First-principles data

* InGa2Al2N5 (Cm), neutral N vacancy (next to 3 Ga and 1 In), 30-atom cell, from the pure elements: WC (remark: doubtful: it includes the strain energy of another functional's geometry) formation energy 3.00 eV
* MgZn2S3 (Cm, No. 8), neutral missing S atom (site 1 of 6), 36-atom cell, from the pure elements: PET-OMat-S (machine-learned potential) formation energy 3.71 eV